Compound; Case; Method; Remark; Result
Si(001)-(2×1), bare except at the reaction site; "reaction BCl* → B* + Cl* (decomposition of an adsorbed fragment; the group's Cl moves to a surface Si atom that is two bonds from its site) bridging the two atoms of one dimer (Si and Si), 2.36 nm² supercell"; r2SCAN+rVV10; this method missed its lab check on barriers; "forward reaction barrier, Ea,fwd 1.17 eV; ΔE‡_rev 0.62 eV"
α-cristobalite SiO2(101) at a single-silanol coverage of 4.9 groups/nm²; etch step (*O)3Si(CH3) + H2O(g) → (*O)3Si(OH) + CH4(g) (H2O replacing CH3), cell area 1.63 nm²; r2SCAN+rVV10; this method missed its lab check on barriers; "E(TS) − E(adsorbed reactants) 2.30 eV; saddle-point energy relative to the separated-reactant asymptote 1.58 eV; reverse activation barrier with respect to the adsorbed final state 2.94 eV"
amorphous Ta2O5 with 4.7 OH per nm²; reaction Mo(PhEt)2 → Mo(PhEt)* + PhEt (Mo(PhEt)2 = bis(ethylbenzene)molybdenum), 1.27 nm² cell; rev-vdW-DF2//r2SCAN+rVV10; "r2SCAN+rVV10 missed its lab check on barriers; a lower path may exist; crowded by its periodic images; from a constrained structure, not a true saddle; one patch of a glass that a learned potential made; the slab has a lower form"; ETS − EIS, with the adsorbed state as initial state (IS) 2.40 eV
H/Ge(111); "reaction AsH3(g) + H* → AsH2* + H2(g) (exchange with a surface group; the two bonds swap partners) at a surface Ge atom, 1.25 nm² supercell"; HSE06-D3(BJ)//r2SCAN+rVV10 with a ωB97M-V cluster correction; not checked against measurements; "surface reaction barrier from the adsorbed reactant, E_act 2.15 eV; ΔETS with reactants at infinite separation as reference 1.94 eV; Eb,rev referenced to the adsorbed products 2.54 eV; overall barrier height, largest energy difference between any state and a later, higher one, counting desorption 2.15 eV"
bixbyite In2O3(111) ALD starting surface with 3.4 bridging hydroxyls (OH) per nm²; "reaction O-InMe2* + H2O → O-InMe(OH)* + CH4 (co-reactant's ligand exchange; following O-H* + InMe3 → O-InMe2* + CH4; the grafted In is bonded to one O and one OH of the surface), 1.78 nm² supercell"; RPBE//r2SCAN+rVV10; "r2SCAN+rVV10 missed its lab check on barriers; a higher saddle may lie on the way; the barrier may be largely the molecule's release from another site"; "surface reaction barrier from the adsorbed reactant, E_act 1.31 eV; ΔETS with reactants at infinite separation as reference 0.83 eV; Eb,rev referenced to the adsorbed products 1.69 eV"
adsorbate-free amorphous InGaZnO4; "reaction HfCl3* → HfCl2* + Cl* (further dissociation; following HfCl4 → HfCl3* + Cl*; the grafted Hf is bonded to three O of the surface), cell area 1.16 nm²"; rev-vdW-DF2//r2SCAN+rVV10; "not checked against measurements; one patch of a glass that a learned potential made; other bonds change too"; "barrier height ΔE‡ 0.34 eV; barrier ΔE‡ to the back reaction 0.03 eV"
clean (110) facet of W; "reaction Si(nBu)(OH)3 → C4H11O3Si* + H* (by C-H scission; Si(nBu)(OH)3 = butyltrihydroxysilane), surface cell area 1.13 nm²"; optB88-vdW//r2SCAN+rVV10; "r2SCAN+rVV10 missed its lab check on barriers; crowded by its periodic images; the adsorbed molecule has a nearly broken bond"; ETS − EIS, with the adsorbed state as initial state (IS) 0.86 eV
Mo(110), with half a layer of O in threefold hollows (2×1); "etch step *Mo + *OH + HCl(g) → *Mo-Cl + H2O(g) (HCl turning OH into H2O; once the site has reacted with 1 HCl), 1.12 nm² cell"; RPBE//r2SCAN+rVV10; not checked against measurements; "forward activation barrier starting from the adsorbed reactant 0.48 eV; saddle-point energy relative to the separated reactants 0.40 eV; reverse barrier height referenced to the adsorbed products 0.92 eV"
fluorinated α-Al2O3(0001), with 15.3 F per nm²; ligand transfer F* + Ga(CH3)3 → CH3* + GaF(CH3)2, which hands CH3 to a top Al atom (originally bonded to 3 O and 3 F), 1.37 nm² cell; HSE06-D3(BJ)//r2SCAN+rVV10; r2SCAN+rVV10 missed its lab check on barriers; "forward activation barrier starting from the adsorbed reactant 1.76 eV; saddle-point energy relative to the separated reactants 1.27 eV"
bare TiN(100); "reaction Si2Cl6 → SiCl3* + SiCl3* (dissociative adsorption; SiCl3 = trichlorosilyl), 1.16 nm² cell"; rev-vdW-DF2//r2SCAN+rVV10; r2SCAN+rVV10 missed its lab check on barriers; "surface reaction barrier from the adsorbed reactant, E_act 0.51 eV; ΔETS with reactants at infinite separation as reference -2.32 eV; ΔE‡_rev 0.38 eV"
H-saturated Si(001)-(2×1) surface; "reaction SiH3CH3(g) + H* → SiH2CH3* + H2(g) (exchange with a surface group; the two bonds swap partners) at a surface Ge atom next to Si, cell area 2.36 nm²"; r2SCAN+rVV10; not checked against measurements; "E(TS) − E(adsorbed reactants) 2.06 eV; saddle-point energy relative to the reactant asymptote 1.82 eV; largest energy rise from any state to any later state along the reaction coordinate, including product desorption 2.06 eV"
AlN(0001) with OH (θ = 0.75) and H2O (θ = 0.25) coadsorbed on separate surface Al atoms; etch step *Al + *OH + HF(g) → *Al-F + H2O(g) (HF turning OH into H2O), 1.00 nm² supercell; ωB97M-V//r2SCAN+rVV10; "not checked against measurements; other bonds change too; the polar slab has an unscreened field; the surface is metastable, as it has a lower form"; forward activation barrier starting from the adsorbed reactant 0.59 eV
bare monoclinic HfO2(001); "etch step (*Cl)3(*O)(*OH)HfCl → the surface without it + HfCl4(g) (HfCl4 leaving; once the site has reacted with 4 HCl), 1.06 nm² cell"; HSE06-D3(BJ)//r2SCAN+rVV10; "not checked against measurements; a lower path may exist; it's only for a move to another site; the saddle may be that of another motion; the surface is metastable, as it has a lower form"; "activation barrier from an intermediate 0.51 eV; reverse barrier height referenced to the adsorbed products 1.47 eV; maximum energy climb along the path through desorption, from any state to a later one 2.93 eV"
adsorbate-free α-MoO3(010); ligand transfer O* + NbF5 → O-NbF4* + F*, which hands F to a top Mo atom (originally bonded to 6 O), 1.29 nm² supercell; RPBE//r2SCAN+rVV10; "not checked against measurements; a higher saddle may lie on the way; a lower path may exist; the slab may be too thin"; "forward activation barrier starting from the adsorbed reactant 1.45 eV; saddle-point energy relative to the separated reactants 1.71 eV; activation barrier in the reverse direction 0.42 eV; largest cumulative energy rise between any state and a later one on the reaction pathway 1.71 eV"
GaN(0001) with every outermost Ga atom capped, 75% by OH and 25% by H2O; reaction OH* + aniline → NHPh* + H2O, surface cell area 1.05 nm²; ωB97M-V//r2SCAN+rVV10; "r2SCAN+rVV10 missed its lab check on barriers; other bonds change too; the polar slab has an unscreened field; the slab has a lower form"; "ETS − EIS, with the adsorbed state as initial state (IS) 1.27 eV; ΔE‡ relative to the separated reactants 0.54 eV"
amorphous Si3N4 surface bearing 4.3 fluorine atoms and 4.3 NH groups per square nanometer; "etch step (*N)2SiF2 + FNO(g) → (*N)SiF3 + *N(NO) (FNO breaking the Si-N back bond; once the site has reacted with 1 HF), Si site with initial bond lengths Si-F 1.58, 1.58 Å and Si-N 1.72, 1.74 Å, breaking the 1.72 Å bond, 1.16 nm² cell"; HSE06-D3(BJ)//r2SCAN+rVV10; "r2SCAN+rVV10 missed its lab check on barriers; a lower path may exist; its edge-sharing tetrahedra may be unusually reactive; one patch of a glass that a learned potential made; one site of one small amorphous model; the surface is metastable, as it has a lower form"; "E(TS) − E(adsorbed reactants) 0.91 eV; saddle-point energy relative to the separated-reactant asymptote 0.55 eV; backward activation energy Ea,b 1.71 eV; overall forward barrier (maximum energy rise between any two states in reaction order) 0.91 eV"